First-principles data

At the r2SCAN+rVV10 level, tetragonal P42/nmc Hf0.5Zr0.5O2 with Sr and W substituting 6.25% and 6.25% of the cations, respectively (cell and ions relaxed to zero stress, single Hf14Zr14Sr2W2O64 SQS cell) (remark: the tetragonal cell is distorted, and is tetragonal only on average) shows an effective coordination of Sr atoms of 7.7, an average length of bonds to Sr of 2.445 angstrom, an effective coordination of Hf atoms of 6.4, an average length of bonds to Hf of 2.130 angstrom, an effective coordination of Zr atoms of 6.4 and an average length of bonds to Zr of 2.141 angstrom.